DFT results

compound	symmetry	case	functional	volume per atom [Å³ per atom]
orthorhombic Ru3Ir5	Amm2, #38	-1.2% biaxial strain in the (001) plane	PBEsol	14
rhombohedral Ca4Au2PbBi	R-3m, #166	-	PBE	27
rhombohedral Li3Fe3NbO8	R-3m, #166	-0.75% uniaxial strain along [0001]	PET-OMat-S (machine-learned potential)	11
orthorhombic PtPdSi2	Pmn21, #31	+1.6% uniaxial strain along [100]	PET-MAD-S 1.6 (machine-learned potential)	15